Simulation summary

ZnPtSr (P4/nmm, tetragonal), (100) slab, 6.5 Å slab | DFT-r2SCAN | γ_surf 0.87 J m⁻²